{"formula": "amorphous InGaZnO₄ generated with a cooling rate of 270 K/ps", "case": "Ga atom (bonded to 4 O; 2.97 Å from the defect) at interstitial H (charge -1; as H on metal; nearest metals Ga at 1.6 Å, Ga at 2.3 Å, In at 2.5 Å, Ga at 3.0 Å and Ga at 3.2 Å)", "xc": "LAK on r2SCAN geometries", "remark": "such values missed their lab check; a learned potential made the glass; usually not the lowest form at this charge", "quadrupole coupling C_Q of ⁷¹Ga [MHz]": 12.0}